Simulation summary

Formula  Space group  System  Method  Remark  Result
Al substituting for Si close to the interface of SiO2 with the polar 4H-SiC surfaces  -  3.2 Å into the 4H-SiC from interface 1, the Si face, (0001), of 4H-SiC against SiO2, at a site bonded to 4 C, Fermi level at the VBM of 4H-SiC, against fcc Al and Si  HSE06  one site in one model; a hybrid's energy for a metal is a doubtful reference; not checked against measurements  ΔHf (q = -1) 2.15 eV
Ni2Al3  P-3m1, #164  S_i defect, S takes a site of Ni and pushes that atom out, under 1 bar each of H2S and H2, if no compound forms  PBEsol on rescaled r2SCAN geometries  not checked against measurements; the lowest interstitial has a host atom off its site, which may take a high barrier to reach; in the undisturbed crystal it would dissolve less, bind to vacancies more strongly and perhaps move faster  log10 of the equilibrium concentration of dissolved S in atoms per host atom at 100 °C -18.6; log10 of the equilibrium concentration of dissolved S in atoms per host atom at 400 °C -11.2; log10 of the equilibrium concentration of dissolved S in atoms per host atom at 800 °C -7.7
reaction CH3* → CH2* + H* on Si-terminated NiSi2(111) precovered with 3.5 CH3 per nm²  -  1.15 nm² cell  r2SCAN+rVV10//rev-vdW-DF2  not checked against measurements  reaction energy E_rxn, non-interacting separate adsorbates 0.88 eV
CuAl2  I4/mcm, #140  freestanding (101) thin film (t = 1.12 nm), 18 atomic layers, both faces Al-terminated and cut 0.34 Å above the next Cu layer, with 4.3 O atoms/nm² adsorbed in an ordered layer on the top face, 300 K, current along [1-1-1], by projection on atomic spheres  r2SCAN  -  relative contribution of atomic layer 12 from the top (aluminum) to the ballistic conductance 3.9 %; relative contribution of atomic layer 13 from the top (aluminum) to the ballistic conductance 3.6 %; relative contribution of atomic layer 14 from the top (copper) to the ballistic conductance 8.9 %; relative contribution of atomic layer 15 from the top (aluminum) to the ballistic conductance 3.1 %; relative contribution of atomic layer 16 from the top (aluminum) to the ballistic conductance 3.6 %; relative contribution of atomic layer 17 from the top (copper) to the ballistic conductance 8.8 %
HfO2(001) (monoclinic, clean surface)  -  Cl atom (bonded to 2 Hf of the surface) of reacted TaCl5 (split into Cl4Ta (on Hf and O) and Cl (on Hf)), coverage 0.95 per nm²  r2SCAN ΔSCF on r2SCAN+rVV10 geometries  its lab check passed, but had no case like this; the surface is metastable, as it has a lower form; other products may be lower  Cl 2p3/2 binding energy (referenced to the vacuum level of the adsorbate-free surface, calibrated to one measured line) 204.34 eV
amorphous In-Ga-Zn oxide (In:Ga:Zn = 1:4:1)  -  Ga atom (bonded to 4 O at 1.80 to 1.89 Å), defect-free, quenched sample 5  r2SCAN with semicore states  such values missed their lab check; a learned potential made the glass; the sign means little, as η is near 1  ⁷¹Ga quadrupolar coupling constant C_Q 21.4 MHz
Ag diffusion along the Σ5 (210)[001] symmetric tilt grain boundary in fcc Rh  -  -  RPBE  the same calculation in r2SCAN missed its lab check  segregation energy from the Rh lattice interior, most stable bulk site as reference (negative = stable segregation) -0.78 eV
ordered Hf0.5Zr0.5O2  Pc, #7  Si_Hf-Si_Hf, polar orthorhombic phase, Hf and Zr in alternate (001) planes, charge -1, spin 1/2, about C1 symmetry, nucleus: O with 2 Zr at 2.09 to 2.31 Å and 2 Hf at 2.18 to 2.27 Å, 3.91 Å from the atom with the most spin  HSE06  this charge is never the stable one  smallest-magnitude principal value of the ¹⁷O hyperfine tensor -3.27 MHz; ¹⁷O A-tensor eigenvalue of intermediate magnitude -3.33 MHz; largest-magnitude principal value of the ¹⁷O hyperfine tensor -7.06 MHz; core contribution to the ¹⁷O Fermi contact term 0.76 MHz
GaN  -  Fe_i defect, charge +2, 4 unpaired electrons, no free-carrier scattering, averaged over directions  r2SCAN + T-matrix and Boltzmann transport  this method missed its lab check on dopants that give free carriers; the defect's scattering is probably a little low; leaves out scattering by the defect's spin or reorientation  defect concentration at which κ_latt(300 K) is 10% below its defect-free value 3.4e+18 cm^-3; defect concentration at which κ_latt(300 K) is 50% below its defect-free value 4.8e+19 cm^-3
the aqueous cleavage of the Ge-O bond of Ge(GeH3)3-OGeH3 (a cluster model of germanium's native oxide) by H3PO4  -  3 further explicit waters, etchant at 1 mol/L, associative path  ωB97M-V/SMD//B3LYP-D4  this method missed its lab check  gas-phase electronic energy component of the Gibbs free energy of activation at 25 °C 18.3 kJ mol⁻¹; solvation contribution to the Gibbs free energy of activation (implicit solvent, 25 °C) -34.3 kJ mol⁻¹; zero-point energy contribution to the Gibbs free energy of activation at 25 °C 9.3 kJ mol⁻¹; thermal enthalpy component of the free energy barrier at 25 °C -0.3 kJ mol⁻¹; contribution of the entropy of activation to ΔG‡ at 25 °C (−TΔS‡) 59.2 kJ mol⁻¹
RuTi  Pm-3m, #221  Li_Ru defect, rich limits set by the pure elements or spontaneous vacancies, ignoring other compounds  optB86b-vdW on r2SCAN geometries  not checked against measurements  Li impurity formation energy in the Ru-rich limit, referenced to bulk Li 1.88 eV; Li impurity formation energy in the Ti-rich limit, referenced to bulk Li 0.35 eV
beta-Si3N4  -  H_i-Ge_Si, net spin 1 μB at charge 0 and 0 μB at charge -1  r2SCAN  it has rearranged away from the named sites; one charge is never the lowest (negative U); this method missed its lab check  E(0/-) - E_VBM 1.72 eV; E_CBM - E(0/-) 3.27 eV